DFT results

DFT-LDA run on Si2GeC (P-4m2) (remark: doubtful: the cell and its end members may not have kept one structure) finished: ΔE_mix vs. F-43m SiC and F-43m SiGe = 419.4 meV/atom
RPA@r²SCAN run on Si4GeC3 (P-43m) finished: ΔE_mix vs. F-43m SiC and F-43m SiGe = 414.3 meV/atom